DFT results

Compound & Case & Theory & Result \\
\hline
the gas-phase reaction MgCl(NH2) → MgCl + NH2 & - & PBE0-D3(BJ) & d_reactant(Mg-N), leaving ligand 1.874 Å; summed Wiberg-Mayer bond order to the departing ligand 0.44; relaxed force constant of the cleaved bond, before cleavage 288 N/m; Bader charge of the leaving ligand in the reactant -0.84 e; non-ZPE-corrected dissociation energy to fragments in their unrelaxed geometries 338 kJ mol⁻¹ \\
the gas-phase reaction Mg(NiPr2)2 → Mg(NiPr2) + NiPr2 & - & PBE0-D3(BJ) & d_reactant(Mg-N), leaving ligand 1.913 Å; summed Wiberg-Mayer bond order to the departing ligand 0.39; relaxed force constant of the cleaved bond, before cleavage 247 N/m; Bader charge of the leaving ligand in the reactant -0.84 e; non-ZPE-corrected dissociation energy to fragments in their unrelaxed geometries 307 kJ mol⁻¹ \\
gas-phase reaction Mg(nacnac)2 → Mg(nacnac) + nacnac & nacnac: N,N'-dimethyl-2,4-pentanediiminato & PBE0-D3(BJ) & d_reactant(Mg-N), leaving ligand 2.027 Å; summed Wiberg-Mayer bond order to the departing ligand 0.37; Bader charge of the leaving ligand in the reactant -0.86 e; non-ZPE-corrected dissociation energy to fragments in their unrelaxed geometries 498 kJ mol⁻¹ \\
gas-phase reaction MgCp2(NHMe2) → MgCp2 + HNMe2 & - & PBE0-D3(BJ) & d_reactant(Mg-N), leaving ligand 2.131 Å; summed Wiberg-Mayer bond order to the departing ligand 0.18; relaxed force constant of the cleaved bond, before cleavage 96 N/m; Bader charge of the leaving ligand in the reactant -0.03 e; non-ZPE-corrected dissociation energy to fragments in their unrelaxed geometries 154 kJ mol⁻¹ \\